1. Br-passivated 2×1 Si(100) surface with each dimer atom capped by a single Br, one impact of a neutral 5 eV F atom, θ = 0°, impact point 0.1 Å from the uppermost Si atom, impact parameter 0.77 Å to an Br at +2.1 Å and 0.10 Å to an Si at 0 Å relative to the top, T$_{s}$ = 0 K, at the instant of maximum projectile force: RPBE on r²SCAN geometries (remark: not checked against measurements; one trajectory, not a mean) E$_{pot}$ − E$_{pot}$(slab at rest, projectile at ∞) 2.93 eV